DFT results

According to r²SCAN+rVV10, Ca3AgP [Pnma] has an average Bader volume per Ca atom of 16.1 Å³, an average Bader volume per Ag atom of 47.0 Å³ and an average Bader volume per P atom of 41.6 Å³.

At the r²SCAN level, BaAm(PO4)2 [C2/c] shows an average Bader volume per Ba atom of 23.6 Å³, an average Bader volume per Am atom of 15.1 Å³, an average Bader volume per P atom of 2.7 Å³ and an average Bader volume per O atom of 13.9 Å³.

According to r²SCAN, tetragonal Pd5SiSn [P4/mmm] has an average Bader volume per Pd atom of 16.7 Å³, an average Bader volume per Sn atom of 15.8 Å³ and an average Bader volume per Si atom of 10.1 Å³.

According to r²SCAN, hexagonal AlBaSn [P63/mmc] has an average Bader volume per Ba atom of 30.4 Å³, an average Bader volume per Al atom of 21.2 Å³ and an average Bader volume per Sn atom of 46.2 Å³.

At the r²SCAN level, trigonal Al2Cu3NiZr2 [P3m1] shows an average Bader volume per Zr atom of 14.2 Å³, an average Bader volume per Ni atom of 18.9 Å³, an average Bader volume per Cu atom of 17.9 Å³ and an average Bader volume per Al atom of 9.8 Å³.

At the r²SCAN+rVV10 level, monoclinic BaNiPaSe4 [P21/m] shows an average Bader volume per Ba atom of 26.2 Å³, an average Bader volume per Ni atom of 12.9 Å³, an average Bader volume per Pa atom of 20.0 Å³ and an average Bader volume per Se atom of 28.0 Å³.

At the r²SCAN level, monoclinic MgO4Te [P21/c] shows an average Bader volume per Mg atom of 4.7 Å³, an average Bader volume per Te atom of 8.5 Å³ and an average Bader volume per O atom of 13.4 Å³.

At the r²SCAN level, orthorhombic AlCuSTe [I212121] shows an average Bader volume per Cu atom of 15.4 Å³, an average Bader volume per Al atom of 6.7 Å³, an average Bader volume per Te atom of 39.3 Å³ and an average Bader volume per S atom of 29.0 Å³.

At the r²SCAN level, tetragonal Al6IrSr [P4/mmm] shows an average Bader volume per Sr atom of 19.2 Å³, an average Bader volume per Ir atom of 40.2 Å³ and an average Bader volume per Al atom of 16.5 Å³.

According to r²SCAN, orthorhombic IrLaRh [Imma] has an average Bader volume per La atom of 19.0 Å³, an average Bader volume per Rh atom of 17.6 Å³ and an average Bader volume per Ir atom of 19.9 Å³.

At the r²SCAN+U level, trigonal Al2CrLa3O9 [P-3m1] shows an average Bader volume per La atom of 16.9 Å³, an average Bader volume per Al atom of 3.0 Å³, an average Bader volume per Cr atom of 7.0 Å³ and an average Bader volume per O atom of 11.4 Å³.

At the r²SCAN level, tetragonal HfIr2Si2 [P4/nmm] shows an average Bader volume per Hf atom of 13.9 Å³, an average Bader volume per Ir atom of 23.1 Å³ and an average Bader volume per Si atom of 8.9 Å³.